Simulation summary

nitrogen dangling bond with three Al neighbours plus an added F atom, near the interface of an Al<sub>2</sub>O<sub>3</sub> on Al<sub>0.25</sub>Ga<sub>0.75</sub>N(0001) stack, in the Al<sub>0.25</sub>Ga<sub>0.75</sub>N, 1.3 Å away from interface 2 with Al<sub>2</sub>O<sub>3</sub>, nitrogen face (000-1) by r2SCAN (remark: one site in one model; the site was built around H, so may be tight; a lower structure may be missing; not checked against measurements) -> energy required to remove the F atom to a free neutral atom at fixed defect charge 0 2.41 eV, binding energy relative to an isolated F atom (positive if bound) with the Fermi level at the valence band maximum of Al<sub>0.25</sub>Ga<sub>0.75</sub>N 2.26 eV
TiCl<sub>4</sub> on CH<sub>3</sub>CH(CH<sub>2</sub>)CH<sub>3</sub>-covered, Al-terminated Al<sub>3</sub>Ti(110) (CH<sub>3</sub>CH(CH<sub>2</sub>)CH<sub>3</sub> coverage 3.6 nm⁻²), 1.4 nm² surface supercell by rev-vdW-DF2 (remark: this method missed its lab check on clean surfaces) -> E<sub>ads</sub> (negative if bound) -0.60 eV
HfAl<sub>2</sub>O<sub>5</sub> with an amorphous structure, one H2 molecule, guest at the saddle point, in the migration bottleneck of one glass model, centred 1.61 Å from the nearest atom before gas insertion, tightest contact H to O 1.74 Å by r2SCAN+rVV10 (remark: a learned potential made the glass; bonds of the glass change; for the intact gas, which may also react with the glass; one of the path's saddles is unconfirmed, so the barrier may be too low) -> largest harmonic wavenumber of the guest species with the host immobilized 4190 1/cm, 2nd highest harmonic vibrational wavenumber of the guest in the rigid glass 1120 1/cm, harmonic wavenumber ν̃ of the 3rd highest guest mode in a rigid glass matrix 900 1/cm, 4th highest harmonic normal-mode frequency of the gas species with the glass network fixed 830 1/cm, 5th highest harmonic normal-mode frequency of the gas species with the glass network fixed 740 1/cm
amorphous ternary oxide containing gallium and zinc in a mole ratio of 5 to 1, Zn atom (bonded to 4 O; 3.53 Å from the defect) at an O vacancy holding two H (charge 0; as two H on metals; the missing O was bonded to 3 Ga; nearest metals Ga at 1.7 Å, Ga at 1.9 Å, Ga at 2.3 Å, Ga at 3.3 Å and Ga at 3.4 Å) by LAK on r2SCAN geometries (remark: such values missed their lab check; a learned potential made the glass) -> ⁶⁷Zn quadrupolar coupling constant C_Q 14.2 MHz
1,3-cyclohexadiene on CH<sub>2</sub>CHCH<sub>2</sub>-precovered Ir(111), 2.9 CH<sub>2</sub>CHCH<sub>2</sub> per nm², 1.03 nm² cell, chd: 1,3-cyclohexadiene by RPBE//rev-vdW-DF2 (remark: the same calculation in rev-vdW-DF2 missed its lab check on clean surfaces; the layer rearranges into a higher form than its reference, and a lower one may exist) -> E<sub>ads</sub> (negative if bound) 0.76 eV, weakening of adsorption relative to the clean surface (positive if weaker) 1.57 eV
Sr,Mo-codoped polar orthorhombic ZrO<sub>2</sub> (Pca2₁) with 6.25% Sr and 6.25% Mo on the cation sites, 0 GPa, one Zr<sub>28</sub>Sr<sub>2</sub>Mo<sub>2</sub>O<sub>64</sub> quasirandom supercell, lowest of the unconstrained ferroelectric switching paths found, 32 formula units by LDA (remark: not checked against measurements; the path passes a structure below both polar states; its saddle is one of uniform reversal) -> energy barrier for polarization reversal 5.9 meV per formula unit
intermetallic RuAl (Pm-3m, cubic), H at a vacancy of Ru near Ru on Al's site by r2SCAN (remark: it's magnetic in only some functionals) -> Ω<sub>rel</sub> (supercell size: 216 sites) 0.5 Å3, nearest defect atom–Ru distance 1.64 Å, Bader charge of the H defect atom -0.46 e
Mo substituting for Al at the Σ3 (112)[1-10] symmetric tilt grain boundary in CsCl-type IrAl, one solute atom per 0.88 nm² by PBEsol (remark: not checked against measurements) -> Rice-Wang change in cleavage work per impurity atom (negative when embrittling), impurity left in place on cleavage 0.31 eV